{"formula": "Ba2Mg2As2O", "sg": "P6_3/mmc, hexagonal", "xc": "HSE06 hybrid DFT", "computed lowest direct bandgap [eV]": 2.11, "computed band gap in the presence of spin-orbit coupling [eV]": 1.66}
{"formula": "CsLuZnSe3", "sg": "Cmcm, orthorhombic", "xc": "HSE06 hybrid DFT", "computed lowest direct bandgap [eV]": 3.17, "computed band gap in the presence of spin-orbit coupling [eV]": 2.98}
{"formula": "Ba2LaPaO6", "sg": "P21/c", "xc": "r2SCAN meta-GGA", "computed lowest direct bandgap [eV]": 3.83, "computed band gap in the presence of spin-orbit coupling [eV]": 3.39}
{"formula": "SrW2O6", "sg": "C2/m, monoclinic", "xc": "HSE06 hybrid DFT", "computed lowest direct bandgap [eV]": 1.91}
{"formula": "YbF2", "sg": "P42/mnm", "xc": "HSE06 hybrid DFT", "computed lowest direct bandgap [eV]": 1.41}
{"formula": "Y6CoI10", "sg": "P-1, triclinic", "xc": "r2SCAN+rVV10", "computed lowest direct bandgap [eV]": 0.37, "computed band gap in the presence of spin-orbit coupling [eV]": 0.33}
{"formula": "SnV3O8", "sg": "P1, triclinic", "xc": "HSE06 hybrid DFT", "computed lowest direct bandgap [eV]": 2.37, "computed band gap in the presence of spin-orbit coupling [eV]": 2.25}
{"formula": "TmAc3P2N6", "sg": "P-3m1, trigonal", "xc": "HSE06 hybrid DFT", "remark": "4f levels left out", "computed lowest direct bandgap [eV]": 2.20, "computed band gap in the presence of spin-orbit coupling [eV]": 1.97, "computed direct band gap with SOC [eV]": 2.18}